Simulation summary

Task: estimate the r2SCAN meta-GGA result for RbAgAu4 (space group Cmmm, No. 65).
Answer: mass per unit volume 12.27 g/cm^3, decomposition energy (negative if stable) 15 meV per atom, E_coh 3.06 eV/atom and total DOS at the Fermi energy 0.23 per eV per atom

Task: estimate the r2SCAN meta-GGA result for Ag4AsPSe6 (space group Cm, No. 8).
Answer: V/N 25 Å3/atom